First-principles data

Crystal, Symmetry, System, Method, Remark, Result
gas-phase dissociative ionization e⁻ + SiBr(NMe2)3 → SiBr(NMe2)2⁺ + NMe2 + 2 e⁻, -, -, r2SCAN-D4//ωB97X-D3(BJ), not checked against measurements, thermochemical threshold Eth(0 K) 9.65 eV
Si–N bond-breaking reaction of Si(OH)3-N(SiH3)2 (a cluster representing silicon nitride) with HF and acetic acid in water, -, "3 further explicit waters, etchant at 1 mol/L, its parts already together, associative path", LC-ωPBE-D3(BJ)/SMD//B3LYP-D4, this method missed its lab check; the change with temperature is unreliable; ωB97M-V's Si-N barriers are far below those from measured etch rates, decadic logarithm of the Eyring–Polanyi rate per bond in s⁻¹ at 80 °C with the pre-formed etchant complex at 1 mol dm⁻³ 1.3
low-density a-InGaZnO4 (ρ = 5.53 g/cm³), -, "In atom (neighbours O at 2.08, 2.13 and 2.26 Å; H at 1.69 Å; nearest metal Ga at 3.37 Å; 1.69 Å from the defect) at an O vacancy holding one H (charge -1; as H on metal; the missing O was bonded to 2 In and 1 Zn; nearest metals Zn at 1.7 Å, In at 1.7 Å, In at 2.3 Å, Zn at 3.2 Å and In at 3.3 Å)", DFT (r2SCAN), "such values missed their lab check, which had only other elements; a learned potential made the glass; metals trap two of the electrons, and in HSE06 such forms are almost never as stable as charge +1", C_Q(¹¹⁵In) -594 MHz; quadrupole asymmetry parameter η 0.55
N2H4* → 2 NH2* on Rh(211), -, -, optB88-vdW//rev-vdW-DF2, not checked against measurements, ΔE of reaction with adsorbates at infinite separation -2.12 eV
Y2Ni2In, P4/mbm, r2SCAN structure, DFT-PBEsol, -, Fermi velocity averaged over the Fermi surface 4.29 ×10⁵ m/s
β-trisilicon tetranitride, -, "O-P pair (O_N–P_Si), charge -1, spin 1/2, on the N site with 3 Si at a mean 1.73 Å, about C1 symmetry, nucleus: O with 2 Si at 1.63 Å, part of the defect, 3.57 Å from the atom with the most spin", r2SCAN on HSE06 geometries, this charge is never the stable one; in a test radical the isotropic part was over 25% off the all-electron value, isotropic hyperfine parameter a for ¹⁷O -0.72 MHz; anisotropic part b of the ¹⁷O hyperfine interaction (A∥ = a_iso + 2b) -0.20 MHz
the gas-phase protolysis WH2Cp2 + CH3OH → WH2(CH3O)Cp + CpH, -, -, ωB97X-D3(BJ), -, "ΔS‡ (298 K, 1 bar, singlet path, vs. separated reactants) -170.0 J/(mol K); ZPE(TS) − ΣZPE(isolated reactants) for the singlet path -6.4 kJ mol⁻¹"
O vacancy near the interface of HfO2/SiO2 on the Si(001) substrate, -, "2.6 Å into the amorphous SiO2 from interface 4, the lower (001) face of Si against SiO2, at a site bonded to 2 Si", DFT (r2SCAN), one site in one model; shallow levels aren't counted; includes a wider rearrangement of the stack, defect charge stable across the Si bandgap 0.00 e